Simulation summary

formula & space group & functional & elastic constant C$_{11}$ [GPa] & elastic constant C$_{12}$ [GPa] & elastic constant C$_{13}$ [GPa] & elastic constant C$_{33}$ [GPa] & elastic constant C$_{44}$ [GPa] & elastic constant C$_{15}$ [GPa] \\
\hline
ZnGaAlF$_6$ & P312 & r2SCAN meta-GGA & 96.5 & 58.2 & 27.8 & 42.2 & 10.0 & 3.9 \\